{"compound": "monoclinic ordered Cd0.5Zn0.5Se0.5Te0.5", "space_group": "Cc, #9", "system": "copper on the zinc site, 1 out of 8", "method": "r2SCAN meta-GGA", "lattice parameter a [Å]": 8.631, "unit cell dimension b [Å]": 8.661, "c lattice constant [Å]": 7.407, "mean distance between the dopant and its 4 nearest neighbours [Å]": 2.498, "relative variation of the volume per atom [%]": -0.764}
{"compound": "AgGaSe2", "space_group": "P-4m2", "system": "Cd substituting for Ga, 1 in 8", "method": "DFT-LDA", "remark": "doubtful: it includes the strain energy of another functional's geometry", "ΔE_sub [eV]": 0.6}
{"compound": "ZnBr2", "space_group": "P42/nmc", "method": "M06-SX", "calculated largest energy gap near the Fermi level [eV]": 4.542, "calculated ε(lowest unoccupied) − ε(highest occupied) [eV]": 4.542}
{"compound": "CdHg2ZnS4", "space_group": "R3m", "system": "Al substituting for Zn, 1 in 4", "method": "DFT (PBEsol)", "ΔE_sub [eV]": -0.1}
{"compound": "cubic ordered CsCl0.75Br0.25", "space_group": "Pm-3m, #221", "method": "DSH", "calculated largest energy gap near the Fermi level [eV]": 8.104, "calculated ε(lowest unoccupied) − ε(highest occupied) [eV]": 8.104}
{"compound": "monoclinic ordered Cs0.5Rb0.5NaZnS2", "space_group": "C2, #5", "method": "HSE06 hybrid DFT", "V/N [Å3/atom]": 26}
{"compound": "hexagonal Ba3As2P", "space_group": "P-62m, #189", "system": "neutral hydrogen interstitial defect, pure-element reservoirs, 36-atom supercell", "method": "r2SCAN meta-GGA", "defect formation energy [eV]": 0.7}
{"compound": "cubic Pt7Sb", "space_group": "Fm-3m, #225", "system": "neutral platinum monovacancy (next to 10 Pt and 2 Sb), supercell of 32 atoms", "method": "rev-vdW-DF2", "density of electronic states g(E) within roughly 0.4 eV on either side of the Fermi level [states/eV per atom]": 0.974}